Calculated properties

CuAl5Se8 [P-42m]
functional: r2SCAN
valence-band hole effective mass within the ab plane: 1.0 m_0

C12H44Cl12In2N6O4 [P-1]
functional: r2SCAN+rVV10
hole mass along the a-axis: 6.6 m_0

Mg2GeS4 [Pnma]
functional: r2SCAN
hole effective mass along the b axis: 1.0 m_0
hole mass along the a-axis: 1.4 m_0
effective mass of holes in the c direction: 2.4 m_0

Pb2(AsF6)(HF2)F2 [P-1]
functional: r2SCAN+rVV10
hole mass mh at 13 degrees from [110]: 2.2 m_0
hole mass mh at 31 degrees from [1−1−1]: 3.0 m_0
hole mass mh at 8 degrees from [1−11]: 5.9 m_0

AuInZrS3 [Cmcm]
functional: r2SCAN
effective mass of holes in the c direction: 0.30 m_0
hole effective mass along the b axis: 0.37 m_0
hole mass along the a-axis: 1.3 m_0

C8H8ClNO6 [P-1]
functional: r2SCAN+rVV10
hole effective mass at 2° from the a axis: 2.1 m_0
hole mass mh at 5° off the b-axis: 39 m_0

CaMn3Cl8 [R-3m]
functional: r2SCAN+U+rVV10
valence-band hole effective mass within the ab plane: 2.9 m_0

C14H9Cl3N2OS [P-1]
functional: r2SCAN+rVV10
hole mass mh at 14 degrees from [1−10]: 17 m_0
hole mass mh at 15 degrees from [110]: 32 m_0